First-principles data

PW91 predicts that CaCdCo4O8 (space group F-43m, #216) (biaxially strained by -1% in the (001) plane) has a calculated minimum direct energy gap of 0.709 eV.
PET-OMAD-S (machine-learned potential) predicts that B4AlSb5 (space group Imm2, #44) has a bulk modulus B_0 of 86 GPa.
r²SCAN gives CsCl-type LiAg (space group Pm-3m, #221) an elastic modulus C44 of 32.33 GPa and a Poisson's ratio (Voigt–Reuss–Hill average) of 0.376.
PBE+D3(BJ) gives TiPtTe4 (space group P2/m, #10) (under an applied pressure of 2 GPa) a largest Pt–ligand distance in the first coordination shell of 2.756 angstrom and a volume change of -3.535 %.
GGA-PBEsol predicts that WCrB8 (space group C2/m, #12) has a cell volume per atom of 7.9 Å³ per atom.
WC gives ordered Ge0.25Si0.75 (space group Cmcm, #63) (+4.5% [001] uniaxial strain) (remark: doubtful: the gap is so narrow that the bands may be crossed or inverted) a calculated band gap of 0.03 eV.
GGA-PBE gives HfNbO4 (space group P-4m2, #115) (biaxially strained by -2% in the (001) plane) a (001) out-of-plane strain of 1.153 %.
r2SCAN+D3(BJ) gives RbC8 (space group P6/mmm) (+3% biaxial strain in the (0001) plane, other dimensions held) an electronic density of states near the Fermi level (within about 0.2 eV) of 0.242 states/eV per atom.
GGA-PBEsol gives GeSiO4 (space group P-421m) (+1.5% uniaxial strain along [001]) a cell volume per atom of 8.7 Å³ per atom.
GGA-PBE predicts that YSc3InN5 (space group R3m) has an electron effective mass of 0.36 m_0.
In experiments on Ge (Fd-3m), the microindentation hardness is 800 kgf/mm² (single crystal), the longitudinal speed of sound is 5.18 km/s (293 K), the transverse speed of sound is 3.18 km/s (298 K, quasi-isotropic) and the Debye temperature is 374 K (diamond, 300 K). GFN1-xTB (tight binding) predicts that α-Ge has an empirically estimated Vickers hardness of 4.966 GPa, a longitudinal acoustic velocity (polycrystalline average) of 4.786 km s⁻¹, a transverse sound velocity v_t of the polycrystalline aggregate of 2.578 km s⁻¹ and a Debye characteristic temperature from elastic data of 295.5 K.
GGA-PBE gives HfSi3C4 (space group P3m1, #156) (remark: doubtful) an electron effective mass of 0.87 m_0.